Computed values

compound; space group; theory; remark; E − E(Ia-3) [meV/atom]
A-type yttrium(III) oxide; P-3m1; DFT (r2SCAN); doubtful: it includes the strain energy of another functional's geometry; 55.55